DFT results

Calculations on the initial uptake of tetrakis(tert-butoxo)hafnium after the inhibitor 3-hexyne (100 Pa; a layer with a one-molecule gap in each cell wherever it stays) on clean Cu(111) vs. a-Si3N4 bearing 4.3 NH2/nm² and 4.3 NH/nm² (precursor at 10 Pa) with transition-state theory on optB88-vdW//r2SCAN+rVV10 (no better than guessing on published processes) (remark: r2SCAN+rVV10 missed its lab check on sticking probabilities; first steps on ideal surfaces, not a film's selectivity; one patch of a glass that a learned potential made; the slab has a lower form; this approach missed its lab check on selectivity; uptake on Cu(111) is rough) yield a log10[uptake rate on Cu(111) / uptake rate on Si3N4] at 150 °C of -0.5.